First-principles data

EAM (force field) run on 4H-Ag [P63/mmc], (11-20) surface, 4.3 Å film finished: γ_surf = 1.10 J/m^2; vs expt.: Ag (Fm-3m): mean surface energy = 1.14 J/m² (crystal-vapour)
r2SCAN run on Ti5Co [P63/mmc], (10-10) surface, 4.7 Å film finished: γ_surf = 1.84 J/m^2
r2SCAN run on V2TaNb2C5 (110) [C2/m], thickness t = 11.6 Å finished: γ_surf = 3.14 J/m^2
r2SCAN+rVV10 run on SrSc4Ni5 (110) [P4/mmm], thickness t = 6.8 Å finished: γ_surf = 1.38 J/m^2
SevenNet-0 (machine-learned potential) run on YPdAs (11-20) [P63mc], thickness t = 4.3 Å finished: γ_surf = 1.14 J/m^2
r2SCAN run on ε-TaN (10-10) [P-62m], thickness t = 7.5 Å finished: γ_surf = 2.93 J/m^2
vdW-DF2 run on AuSn2 (001) [C2/c], thickness t = 10.7 Å (remark: doubtful: it includes the strain energy of another functional's geometry) finished: γ_surf = 0.19 J/m^2
HSE06 run on InGaAl3Sb5 (010) [Cm], thickness t = 8.8 Å finished: γ_surf = 0.55 J/m^2